Simulation summary

C-substituted o-Hf0.5Zr0.5O2 (Pca2₁, polar) with C on 3.12% of anion sites and compensating vacancies on 3.12% of O sites, zero external stress, one Hf16Zr16C2O60 SQS supercell, one domain, index 1 for the long axis and 3 for the polar axis, pointing along P relative to fluorite; DFT (LDA) (remark: not checked against measurements); piezoelectric strain coefficient d33: -1.5 pm/V; piezoelectric strain coefficient d31: 0.6 pm/V; piezoelectric strain coefficient d32: -2.1 pm/V; piezoelectric strain coefficient d15: 0.9 pm/V; piezoelectric strain coefficient d24: 13.2 pm/V; film piezoelectric modulus d33,f under substrate clamping, along c: -2.08 pm/V
Ba/Ta co-substituted Pca2₁ Hf0.5Zr0.5O2 (Ba on 3.12% of cation sites, Ta on 6.25% of cation sites), zero external stress, one Zr15Hf14Ta2BaO64 SQS supercell, one domain, index 1 for the long axis and 3 for the polar axis, pointing along P relative to fluorite; r2SCAN+rVV10 (remark: not checked against measurements); piezoelectric strain coefficient d33: -2.6 pm/V; piezoelectric strain coefficient d31: -3.5 pm/V; piezoelectric strain coefficient d32: -2.3 pm/V; piezoelectric strain coefficient d15: -2.4 pm/V; piezoelectric strain coefficient d24: 9.2 pm/V; film piezoelectric modulus d33,f under substrate clamping, along c: -4.48 pm/V
wurtzite ZnO with substitutional Na on 8.33% of cations, charge-compensated by O vacancies on 4.17% of the O sublattice, zero pressure, one Zn44Na4O46 SQS, single-domain state; DFT (PBEsol) (remark: the same calculation in r2SCAN+rVV10 missed its lab check; the gap is narrow, which makes responses unsure); piezoelectric strain coefficient d33: 12.8 pm/V; piezoelectric strain coefficient d31: -6.4 pm/V; piezoelectric strain coefficient d15: -15.0 pm/V; film piezoelectric modulus d33,f under substrate clamping, along c: 6.54 pm/V
Tb-doped polar orthorhombic HfO2 (Pca2₁) with Tb on 18.8% of cation sites and charge-compensating vacancies on 4.69% of O sites, zero external stress, one Hf26Tb6O61 SQS supercell, one domain, index 1 for the long axis and 3 for the polar axis, pointing along P relative to fluorite; DFT (r2SCAN) (remark: not checked against measurements; the polar phase is strongly distorted); piezoelectric strain coefficient d33: -1.8 pm/V; piezoelectric strain coefficient d31: 0.9 pm/V; piezoelectric strain coefficient d32: -1.6 pm/V; piezoelectric strain coefficient d15: 3.2 pm/V; piezoelectric strain coefficient d24: 6.4 pm/V; film piezoelectric modulus d33,f under substrate clamping, along c: -2.09 pm/V
Y/Mo co-substituted Pca2₁ HfO2 (Y on 6.25% of cation sites, Mo on 3.12% of cation sites), zero external stress, one Hf29Y2MoO64 SQS supercell, one domain, index 1 for the long axis and 3 for the polar axis, pointing along P relative to fluorite; r2SCAN+rVV10 (remark: not checked against measurements); piezoelectric strain coefficient d33: -2.2 pm/V; piezoelectric strain coefficient d31: -3.6 pm/V; piezoelectric strain coefficient d32: -2.1 pm/V; piezoelectric strain coefficient d15: -2.7 pm/V; piezoelectric strain coefficient d24: 7.4 pm/V; film piezoelectric modulus d33,f under substrate clamping, along c: -3.87 pm/V
w-ZnO with 12.5% Sc and 6.25% compensating vacancies on the cation sublattice, zero pressure, one Zn39Sc6O48 SQS, single-domain state; r2SCAN+rVV10 (remark: this method missed its lab check); piezoelectric strain coefficient d33: 24.2 pm/V; piezoelectric strain coefficient d31: -9.5 pm/V; piezoelectric strain coefficient d15: -10.6 pm/V; film piezoelectric modulus d33,f under substrate clamping, along c: 11.79 pm/V
polar orthorhombic (Pca21) Hf0.5Zr0.5O2 with Al on 3.12% of the cation sites, Gd on 3.12% of the cation sites and compensating vacancies on 1.56% of the O sites, stress-free, one quasi-random Hf15Zr15AlGdO63 cell, single domain, axis 1 the long one and 3 along the polarization as counted from fluorite; DFT (PBEsol) (remark: not checked against measurements); piezoelectric strain coefficient d33: -2.3 pm/V; piezoelectric strain coefficient d31: -3.0 pm/V; piezoelectric strain coefficient d32: -2.2 pm/V; piezoelectric strain coefficient d15: -2.5 pm/V; piezoelectric strain coefficient d24: 10.7 pm/V; film piezoelectric modulus d33,f under substrate clamping, along c: -3.97 pm/V
Sc/Mo co-substituted Pca2₁ HfO2 (Sc on 6.25% of cation sites, Mo on 3.12% of cation sites), zero external stress, one Hf29Sc2MoO64 SQS supercell, one domain, index 1 for the long axis and 3 for the polar axis, pointing along P relative to fluorite; hybrid DFT (HSE06) (remark: not checked against measurements); piezoelectric strain coefficient d33: -1.9 pm/V; piezoelectric strain coefficient d31: -7.1 pm/V; piezoelectric strain coefficient d32: -1.8 pm/V; piezoelectric strain coefficient d15: -5.2 pm/V; piezoelectric strain coefficient d24: 5.6 pm/V; film piezoelectric modulus d33,f under substrate clamping, along c: -3.96 pm/V
polar orthorhombic (Pca21) HfO2 with Si on 6.25% of the cation sites and Sn on 6.25% of the cation sites, stress-free, one quasi-random Hf28Si2Sn2O64 cell, single domain, axis 1 the long one and 3 along the polarization as counted from fluorite; DFT (LDA) (remark: not checked against measurements; the polar phase is strongly distorted; uncertain, as one strain is very soft); piezoelectric strain coefficient d33: -6.2 pm/V; piezoelectric strain coefficient d31: -9.6 pm/V; piezoelectric strain coefficient d32: 2.2 pm/V; piezoelectric strain coefficient d15: -13.7 pm/V; piezoelectric strain coefficient d24: 13.8 pm/V
ZrO2:(V,N) in the polar Pca2₁ phase, 3.12% cation-site V and 1.56% anion-site N, zero external stress, one Zr31VO63N SQS supercell, one domain, index 1 for the long axis and 3 for the polar axis, pointing along P relative to fluorite; DFT (PBEsol) (remark: not checked against measurements; functionals disagree widely); piezoelectric strain coefficient d33: -2.4 pm/V; film piezoelectric modulus d33,f under substrate clamping, along c: -4.71 pm/V
polar orthorhombic (Pca21) ZrO2 with Ge on 3.12% of the cation sites and Ce on 3.12% of the cation sites, stress-free, one quasi-random Zr30GeCeO64 cell, single domain, axis 1 the long one and 3 along the polarization as counted from fluorite; hybrid DFT (HSE06) (remark: not checked against measurements); piezoelectric strain coefficient d33: -1.8 pm/V; piezoelectric strain coefficient d31: -5.7 pm/V; piezoelectric strain coefficient d32: -2.4 pm/V; piezoelectric strain coefficient d15: -5.2 pm/V; piezoelectric strain coefficient d24: 9.8 pm/V; film piezoelectric modulus d33,f under substrate clamping, along c: -3.85 pm/V
Hf0.5Zr0.5O2:(La,H) in the polar Pca2₁ phase, 3.12% cation-site La and 1.56% anion-site H, zero external stress, one Zr16Hf15LaO63H SQS supercell, one domain, index 1 for the long axis and 3 for the polar axis, pointing along P relative to fluorite; hybrid DFT (HSE06) (remark: not checked against measurements); piezoelectric strain coefficient d33: -1.7 pm/V; piezoelectric strain coefficient d31: -4.4 pm/V; piezoelectric strain coefficient d32: -1.9 pm/V; piezoelectric strain coefficient d15: -4.0 pm/V; piezoelectric strain coefficient d24: 5.9 pm/V; film piezoelectric modulus d33,f under substrate clamping, along c: -3.47 pm/V
wurtzite GaN with 16.7% Mg and 16.7% Sn on the cation sublattice, zero pressure, one Ga32Mg8Sn8N48 SQS, single-domain state; DFT (LDA) (remark: the same calculation in r2SCAN+rVV10 missed its lab check); piezoelectric strain coefficient d33: 5.0 pm/V; piezoelectric strain coefficient d31: -2.4 pm/V; piezoelectric strain coefficient d15: -4.7 pm/V; film piezoelectric modulus d33,f under substrate clamping, along c: 3.55 pm/V
wurtzite Al0.67Sc0.33N with 8.33% Ca and 8.33% Ti on the cation sublattice, zero pressure, one Al24Sc16Ti4Ca4N48 SQS, single-domain state; r2SCAN+rVV10 (remark: this method missed its lab check; uncertain, as one strain is very soft; functionals disagree widely); piezoelectric strain coefficient d33: 41.8 pm/V
wurtzite ZnS with Mg on 50% of the cation sites, stress-free, one quasi-random Zn24Mg24S48 cell, single domain; DFT (LDA) (remark: not checked against measurements); piezoelectric strain coefficient d33: 7.0 pm/V; piezoelectric strain coefficient d31: -3.5 pm/V; piezoelectric strain coefficient d15: -8.2 pm/V; film piezoelectric modulus d33,f under substrate clamping, along c: 4.01 pm/V
ZrO2:(La,Cl) in the polar Pca2₁ phase, 6.25% cation-site La and 3.12% anion-site Cl, zero external stress, one Zr30La2O62Cl2 SQS supercell, one domain, index 1 for the long axis and 3 for the polar axis, pointing along P relative to fluorite; hybrid DFT (HSE06) (remark: not checked against measurements); piezoelectric strain coefficient d33: -3.0 pm/V; piezoelectric strain coefficient d31: -5.8 pm/V; piezoelectric strain coefficient d32: -2.4 pm/V; piezoelectric strain coefficient d15: -4.9 pm/V; piezoelectric strain coefficient d24: 7.1 pm/V; film piezoelectric modulus d33,f under substrate clamping, along c: -5.11 pm/V
w-ZnO with 4.17% Ce and 4.17% compensating vacancies on the cation sublattice, zero pressure, one Zn44Ce2O48 SQS, single-domain state; DFT (r2SCAN) (remark: the same calculation in r2SCAN+rVV10 missed its lab check); piezoelectric strain coefficient d33: 10.7 pm/V; piezoelectric strain coefficient d31: -5.7 pm/V; piezoelectric strain coefficient d15: -14.2 pm/V; film piezoelectric modulus d33,f under substrate clamping, along c: 5.11 pm/V
polar orthorhombic (Pca21) Hf0.5Zr0.5O2 with Ca on 3.12% of the cation sites, compensating vacancies on 1.56% of the O sites and uncompensated vacancies on 1.56% of the O sites, stress-free, one quasi-random Zr16Hf15CaO62 cell, single domain, axis 1 the long one and 3 along the polarization as counted from fluorite; DFT (PBEsol) (remark: not checked against measurements); piezoelectric strain coefficient d33: -1.8 pm/V; piezoelectric strain coefficient d31: -1.3 pm/V; piezoelectric strain coefficient d32: -2.1 pm/V; piezoelectric strain coefficient d15: -0.1 pm/V; piezoelectric strain coefficient d24: 10.8 pm/V; film piezoelectric modulus d33,f under substrate clamping, along c: -2.91 pm/V
Pca2_1 HfO2:Mg with 3.12% Mg on the cation sublattice and 1.56% compensating plus 3.12% uncompensated V_O on the O sublattice, zero external stress, one Hf31MgO61 SQS supercell, one domain, index 1 for the long axis and 3 for the polar axis, pointing along P relative to fluorite; DFT (LDA) (remark: not checked against measurements); piezoelectric strain coefficient d33: -3.3 pm/V; piezoelectric strain coefficient d31: -0.9 pm/V; piezoelectric strain coefficient d32: -1.8 pm/V; piezoelectric strain coefficient d15: -1.5 pm/V; piezoelectric strain coefficient d24: 7.7 pm/V; film piezoelectric modulus d33,f under substrate clamping, along c: -4.26 pm/V
Sr/Nb co-substituted Pca2₁ ZrO2 (Sr on 6.25% of cation sites, Nb on 12.5% of cation sites), zero external stress, one Zr26Nb4Sr2O64 SQS supercell, one domain, index 1 for the long axis and 3 for the polar axis, pointing along P relative to fluorite; hybrid DFT (HSE06) (remark: not checked against measurements); piezoelectric strain coefficient d33: -1.0 pm/V; piezoelectric strain coefficient d31: -13.0 pm/V; piezoelectric strain coefficient d32: -4.0 pm/V; piezoelectric strain coefficient d15: -6.6 pm/V; piezoelectric strain coefficient d24: 12.1 pm/V; film piezoelectric modulus d33,f under substrate clamping, along c: -4.40 pm/V
Gd-doped polar orthorhombic Hf0.25Zr0.75O2 (Pca2₁) with Gd on 6.25% of cation sites and charge-compensating vacancies on 1.56% of O sites, zero external stress, one Zr23Hf7Gd2O63 SQS supercell, one domain, index 1 for the long axis and 3 for the polar axis, pointing along P relative to fluorite; r2SCAN+rVV10 (remark: not checked against measurements); piezoelectric strain coefficient d33: -2.8 pm/V; piezoelectric strain coefficient d31: -1.7 pm/V; piezoelectric strain coefficient d32: -3.2 pm/V; piezoelectric strain coefficient d15: -2.5 pm/V; piezoelectric strain coefficient d24: 7.9 pm/V; film piezoelectric modulus d33,f under substrate clamping, along c: -4.38 pm/V
La/W co-substituted Pca2₁ Hf0.5Zr0.5O2 (La on 6.25% of cation sites, W on 3.12% of cation sites), zero external stress, one Zr15Hf14La2WO64 SQS supercell, one domain, index 1 for the long axis and 3 for the polar axis, pointing along P relative to fluorite; DFT (PBEsol) (remark: not checked against measurements); piezoelectric strain coefficient d33: -2.7 pm/V; piezoelectric strain coefficient d31: -4.3 pm/V; piezoelectric strain coefficient d32: -2.0 pm/V; piezoelectric strain coefficient d15: -3.5 pm/V; piezoelectric strain coefficient d24: 8.7 pm/V; film piezoelectric modulus d33,f under substrate clamping, along c: -4.66 pm/V
wurtzite GaN with 12.5% Ca and 12.5% Ge on the cation sublattice, zero pressure, one Ga36Ca6Ge6N48 SQS, single-domain state; DFT (r2SCAN) (remark: the same calculation in r2SCAN+rVV10 missed its lab check); piezoelectric strain coefficient d33: 3.8 pm/V; piezoelectric strain coefficient d31: -1.8 pm/V; piezoelectric strain coefficient d15: -3.8 pm/V; film piezoelectric modulus d33,f under substrate clamping, along c: 2.63 pm/V
polar orthorhombic (Pca21) HfO2 with La on 9.38% of the cation sites and V on 9.38% of the cation sites, stress-free, one quasi-random Hf26La3V3O64 cell, single domain, axis 1 the long one and 3 along the polarization as counted from fluorite; DFT (PBEsol) (remark: not checked against measurements; the polar phase is strongly distorted); piezoelectric strain coefficient d33: -6.5 pm/V; piezoelectric strain coefficient d31: -48.2 pm/V; piezoelectric strain coefficient d32: -3.7 pm/V; piezoelectric strain coefficient d15: -34.6 pm/V; piezoelectric strain coefficient d24: 11.9 pm/V; film piezoelectric modulus d33,f under substrate clamping, along c: -10.27 pm/V